Calculated properties

When AuSi (space group Cmcm) is calculated with r²SCAN, the reflectance at 450 nm is 49 %, the reflectance at 550 nm is 47 %, the reflectance at 633 nm is 43 % and the reflectance at 650 nm is 44 %.
When BiAs (space group Fm-3m, No. 225) is calculated with r2SCAN+rVV10, the dNN(Bi–As) is 2.98 Å.
We ran r2SCAN+U on Fe2CrO4 (space group P41, No. 76) and found that its Cr-site Vzz is 0.72 ×10²¹ V/m², its (Vxx − Vyy)/Vzz at the Cr site is 0.80, its Cr quadrupolar coupling constant CQ (absolute value) is 2.61 MHz and its position of the highest-frequency peak in the chromium NQR spectrum is 1.44 MHz.
We ran r²SCAN on Ba2H3Cl (space group P-3m1, No. 164) and found that its average QTAIM atomic volume of Ba is 26.6 Å³, its average QTAIM atomic volume of H is 12.2 Å³ and its average QTAIM atomic volume of Cl is 33.7 Å³.
When CuAu4Ge (space group C2/m, No. 12) is calculated with r²SCAN, the plasma frequency ωp is 5.98 eV, the RMS Fermi velocity is 9.13 ×10⁵ m/s, the electrical resistivity times electron MFP is 13.5 ×10⁻¹⁶ Ω m², the lowest free-carrier plasma energy is 4.39 eV, the maximum plasma energy ħω_p is 6.82 eV and the product of resistivity and electron mean free path along the most favourable axis is 10.8 ×10⁻¹⁶ Ω m².
We ran r²SCAN on Li2TaO3 (space group C2/m, No. 12) and found that its band gap pressure coefficient is -25.3 meV/GPa, its calculated volumetric deformation potential of the energy gap is 2.88 eV and its bulk modulus under hydrostatic loading is 114 GPa.
When Mg2RhIn5 (space group Cmcm, No. 63) is calculated with r²SCAN, the mean net atomic charge of Mg from Bader analysis is 1.52 e, the mean net atomic charge of Rh from Bader analysis is -1.89 e and the mean net atomic charge of In from Bader analysis is -0.23 e.
When Tl2TeAt4 (space group I4/mmm, No. 139) is calculated with r2SCAN+rVV10, the Tl-site Vzz is -0.74 ×10²¹ V/m², the (Vxx − Vyy)/Vzz at the Tl site is 0.00, the Te-site Vzz is -127 ×10²¹ V/m², the (Vxx − Vyy)/Vzz at the Te site is 0.00, the At-site Vzz is 99.2 ×10²¹ V/m² and the (Vxx − Vyy)/Vzz at the At site is 0.36.
When HfNi5P4 (space group Immm, No. 71) is calculated with r²SCAN, the L* is 76, the color coordinate a* is -2, the CIELAB b* is 4 and the colour coordinate C* (CIELAB) is 5.
When orthorhombic AgTaO3 (space group Cmcm, No. 63) is calculated with r²SCAN, the density is 9.23 g cm⁻³. Experimentally, AgTaO3 (perovskite type) has a density of 9.244 g/cm³ (X-ray cell volume).
When FrNdSe2 (space group R-3m) is calculated with r2SCAN+rVV10 shifted to the HSE06 gap, the refractive index for 589 nm light polarised normal to the c axis is 2.50 and the c-axis refractive index at 589 nm is 2.41.
We ran r2SCAN+rVV10 on C5H5O3N (space group P-1) and found that its dNN(H–O) is 1.02 Å, its dNN(C–H) is 1.08 Å, its dNN(C–O) is 1.23 Å and its dNN(C–N) is 1.32 Å.
We ran r²SCAN on PbGeO3 (space group Pm-3m) and found that its Ge 4p electron count per atom (filled states) is 1.0, its occupied Ge 4p band center relative to the valence band maximum is -5.93 eV, its O 2p electron count per atom (filled states) is 5.0 and its occupied O 2p band center relative to the valence band maximum is -2.90 eV.
When BaCaN4 (space group C2, No. 5) is calculated with r²SCAN, the magnetization M is 0.00 Bohr magnetons per atom.
When MnNiPdPt (space group Pmmm, No. 47) is calculated with r²SCAN, the wavelength of the dip in reflectivity is 660 nm and the R at the reflectance dip is 54 %.
We ran r2SCAN+U on Ni4(PO4)3 (space group I-42d, No. 122) and found that its formation energy per atom is -1.93 eV per atom.
We ran r2SCAN+rVV10 on Ba3CaSe4 (space group P4/mmm, No. 123) and found that its Pugh ratio (K/G) is 1.70, its longitudinal speed of sound is 4.01 km/s, its transverse sound velocity is 2.30 km/s, its average speed of sound is 2.56 km/s, its ΘD is 236 K and its theoretical minimum κL is 0.46 W/(m K).
We ran r2SCAN+rVV10 on C7H11N3O5 (space group P21, No. 4) and found that its electron effective mass for density of states calculations is 19 mₑ, its effective DOS Nc (T = 300 K) is 2e+21 per cm³, its energy distance from the lowest conduction band to the next is 0.00 eV, its hole effective mass mh* is 12 mₑ, its mh* (DOS) is 8.2 mₑ and its effective density of states in the valence band at 300 K is 5.9e+20 per cm³.
When Sr2Ca4La (space group P3m1, No. 156) is calculated with r²SCAN, the La 5d electron count per atom (filled states) is 2.6, the occupied La 5d band center relative to the Fermi level is -0.82 eV, the La 4f electron count per atom (filled states) is 0.1 and the occupied La 4f band center relative to the Fermi level is -0.65 eV.
When Ti5Rh6Ge (space group P2/m) is calculated with r²SCAN, the C44 is 73.3 GPa, the C55 is 74.9 GPa, the C66 is 74.9 GPa, the C15 is 0.1 GPa, the C25 is 8.9 GPa and the C35 is -6.4 GPa.
When Ni4CuSi (space group C2/m, No. 12) is calculated with r²SCAN, the width of the hyperbolic region is 0.00 eV and the mean imaginary part of the interband dielectric function from 800 to 2500 nm is 42.
When Sr3Zn4Sn4 (space group Immm) is calculated with r²SCAN, the unscreened Drude ħω_p is 3.11 eV, the minimum unscreened plasma energy over polarizations is 1.11 eV, the lowest volume plasmon energy Ep is 11.64 eV, the αs (opaque sample) is 50 %, the daylight transmittance of a 10 nm film is 18 % and the width of the hyperbolic region is 0.49 eV.
When MgCu3Si2 (space group Immm) is calculated with r²SCAN, the reflectance at 450 nm is 51 %, the reflectance at 550 nm is 35 %, the reflectance at 633 nm is 49 % and the reflectance at 650 nm is 53 %.
When CaLa3As4 (space group Pm-3m, No. 221) is calculated with r2SCAN+rVV10, the occupied As 4p band center relative to the Fermi level is -1.09 eV.